| formula | space group | experiment | functional | formation energy [eV/atom] |
|---|---|---|---|---|
| lanthanum manganese oxide La2Mn2O7 | Fd-3m, No. 227 | - | r2SCAN+U | -2.7 |
| Na3Bi | Fm-3m | Na3Bi (P63/mmc): formation enthalpy -0.494 eV/atom | r2SCAN+rVV10 | -0.5 |
| Sn4As2Te | R-3m | - | r²SCAN | -0.1 |
| gadolinium copper oxide GdCuO2 | P63/mmc, No. 194 | - | r²SCAN | -2.5 |
| vanadium platinum nitride V3PtN | Pm-3m, No. 221 | - | r²SCAN | -0.9 |
| WPd2 intermetallic | Immm, No. 71 | - | r²SCAN | 0.0 |
| nickel beryllium silicide Ni3BeSi4 | R-3m, No. 166 | - | r²SCAN | -0.4 |
| SnTi2ZrBa4O12 | R-3m, No. 166 | - | HSE | -3.0 |